First-principles data

| formula | space group | functional | remark | ΔH$_{mix}$ relative to YSc$_2$In$_3$Te$_6$ (C2/m) and YSc$_2$In$_3$S$_6$ (C2/m) [meV atom⁻¹] |
|---|---|---|---|---|
| YSc2In3TeS5 | Cm | HSE06 hybrid DFT | doubtful: the cell and its end members may not have kept one structure | -17.42 |